r²SCAN gives wurtzite AlN with 8.33% Ca and 8.33% Sn on the cation sublattice (zero stress, one Al40Ca4Sn4N48 SQS supercell, coherent switching path through the planar layered-hexagonal structure) (remark: not checked against measurements) a polarisation switching barrier of 251.9 meV per formula unit, a ΔE between final and initial polarization states, E_final − E_initial, with dopants kept on their original sites of 6.3 meV per formula unit and a half the switched polarization along c of 126.8 μC/cm².
DFT-LDA predicts that wurtzite AlN with Be on 25% of the cation sites and Sn on 25% of the cation sites (stress-free, one quasi-random Al24Be12Sn12N48 cell, uniform polarization reversal through the layered hexagonal structure) (remark: not checked against measurements) has a polarisation switching barrier of 287.1 meV per formula unit, a ΔE between final and initial polarization states, E_final − E_initial, with dopants kept on their original sites of 8.5 meV per formula unit and a half the switched polarization along c of 134.0 μC/cm².
HSE06 on r²SCAN+rVV10 geometries gives polar o-HfO2 with 12.5% of the cations replaced by Ho and 3.12% of the O sites left vacant as compensation (stress-free cell, one SQS of composition Hf28Ho4O62, uniform +P to -P reversal, polar ↔ spacer layers) (remark: not checked against measurements) a polarisation switching barrier of 46.9 meV per formula unit.
r²SCAN+rVV10 predicts that polar orthorhombic (Pca21) Hf0.5Zr0.5O2 with Ce on 12.5% of the cation sites ((001) film at +2% biaxial strain, one quasi-random Hf14Zr14Ce4O64 cell, uniform polarization reversal with the polar and spacer layers swapping roles) (remark: not checked against measurements; the path passes a structure below both polar states) has a polarisation switching barrier of 15.3 meV per formula unit.
r²SCAN gives polar o-ZrO2 with 3.12% of the cations replaced by Zn and 1.56% of the O sites left vacant as compensation ((001) layer under equibiaxial strain of +2%, one Zr31ZnO63 special quasi-random cell, domain-wall-free switching with interchange of spacer and polar sublayers) (remark: not checked against measurements) a polarisation switching barrier of 12.6 meV per formula unit, a ΔE between final and initial polarization states, E_final − E_initial, with dopants kept on their original sites of 10.6 meV per formula unit and a half the switched polarization along c of 37.8 μC/cm².
r²SCAN gives wurtzite GaN with 4.17% Be and 4.17% Ge on the cation sublattice (zero stress, single Ga44Be2Ge2N48 SQS, lowest-energy unconstrained switching path found, 48 f.u. reversed) (remark: not checked against measurements) a polarisation switching barrier of 112.7 meV per formula unit.
DFT-LDA predicts that polar orthorhombic (Pca21) Hf0.5Zr0.5O2 with Sn on 6.25% of the cation sites ((001) film, biaxial strain ε = 0%, one Hf15Zr15Sn2O64 quasirandom cell, lowest-lying unconstrained +P to −P path found, 32 f.u.) (remark: not checked against measurements) has a polarisation switching barrier of 35.2 meV per formula unit.
DFT-LDA gives wurtzite Al0.75Sc0.25N with Si on 6.25% of the cation sites and compensating vacancies on 2.08% of the cation sites ((0001) film at -3% biaxial strain, one quasi-random Al32Sc12Si3N48 cell, uniform polarization reversal through the layered hexagonal structure) (remark: not checked against measurements) a polarisation switching barrier of 458.9 meV per formula unit, a ΔE between final and initial polarization states, E_final − E_initial, with dopants kept on their original sites of -3.3 meV per formula unit and a half the switched polarization along c of 133.9 μC/cm².
r²SCAN gives polar orthorhombic (Pca21) HfO2 with Y on 6.25% of the cation sites and Ta on 6.25% of the cation sites ((001) layer under equibiaxial strain of -2%, one Hf28Y2Ta2O64 special quasi-random cell, domain-wall-free switching with interchange of spacer and polar sublayers) (remark: not checked against measurements) a polarisation switching barrier of 75.7 meV per formula unit, a ΔE between final and initial polarization states, E_final − E_initial, with dopants kept on their original sites of -1.9 meV per formula unit and a half the switched polarization along c of 58.1 μC/cm².
GGA-PBEsol predicts that polar orthorhombic (Pca21) Hf0.5Zr0.5O2 with Zn on 6.25% of the cation sites and W on 6.25% of the cation sites (stress-free, one quasi-random Hf14Zr14Zn2W2O64 cell, uniform polarization reversal with oxygen crossing the cation planes, through Pbcm) (remark: not checked against measurements) has a polarisation switching barrier of 133.3 meV per formula unit, a ΔE between final and initial polarization states, E_final − E_initial, with dopants kept on their original sites of 2.7 meV per formula unit and a half the switched polarization along c of 69.0 μC/cm².
r²SCAN+rVV10 predicts that polar orthorhombic (Pca21) Hf0.5Zr0.5O2 with La on 6.25% of the cation sites, compensating vacancies on 1.56% of the O sites and uncompensated vacancies on 3.12% of the O sites (stress-free, one quasi-random Hf15Zr15La2O61 cell, uniform polarization reversal through the tetragonal structure) (remark: not checked against measurements; the tetragonal structure is distorted) has a polarisation switching barrier of 65.5 meV per formula unit, a ΔE between final and initial polarization states, E_final − E_initial, with dopants kept on their original sites of 52.0 meV per formula unit and a half the switched polarization along c of 44.2 μC/cm².
r²SCAN+rVV10 predicts that polar o-Hf0.5Zr0.5O2 co-doped with cation-site Al (6.25%) and anion-site H (3.12%) (stress-free cell, one SQS of composition Hf15Zr15Al2O62H2, uniform +P to -P reversal, polar ↔ spacer layers) (remark: not checked against measurements; the saddle didn't fully converge; the band's highest image may be no saddle) has a polarisation switching barrier of 86.1 meV per formula unit.
GGA-PBEsol gives polar orthorhombic (Pca21) ZrO2 with Y on 6.25% of the cation sites and Mo on 3.12% of the cation sites (stress-free, one quasi-random Zr29Y2MoO64 cell, uniform polarization reversal through the tetragonal structure) (remark: not checked against measurements) a polarisation switching barrier of 28.5 meV per formula unit, a ΔE between final and initial polarization states, E_final − E_initial, with dopants kept on their original sites of -5.5 meV per formula unit and a half the switched polarization along c of 53.1 μC/cm².
r²SCAN+rVV10 predicts that wurtzite GaN with Be on 8.33% of the cation sites and Sn on 8.33% of the cation sites (stress-free, one quasi-random Ga40Be4Sn4N48 cell, lowest unconstrained path found for polarization reversal in 48 formula units) (remark: not checked against measurements) has a polarisation switching barrier of 112.8 meV per formula unit.
r²SCAN+rVV10 predicts that wurtzite GaN doped with 16.7% In on the cation sites ((0001) film, biaxial strain ε = 0%, one Ga40In8N48 quasirandom cell, lowest-lying unconstrained +P to −P path found, 48 f.u.) (remark: not checked against measurements) has a polarisation switching barrier of 119.7 meV per formula unit.
GGA-PBEsol predicts that polar orthorhombic (Pca21) ZrO2 with Ce on 6.25% of the cation sites (ε = +1% (biaxial), (111) film, Zr30Ce2O64 SQS supercell, uniform P reversal along the tetragonal-mediated path) (remark: not checked against measurements) has a polarisation switching barrier of 27.4 meV per formula unit, a ΔE between final and initial polarization states, E_final − E_initial, with dopants kept on their original sites of 0.0 meV per formula unit and a half the switched polarization along c of 49.0 μC/cm².